Simulation summary

Ga2AlSbTe3 [Cm], on the lattice of Ga2AlAsTe3 by r²SCAN => lowest optical phonon at the zone centre (negative if imaginary) 31.29 cm⁻¹
Hf<sub>3</sub>S<sub>2</sub>SeTe<sub>3</sub> [R3, #146], biaxial ε<sub>∥</sub> = -2%, (0001) plane by r2SCAN+D3(BJ) => lowest optical phonon at the zone centre (negative if imaginary) 65.72 cm⁻¹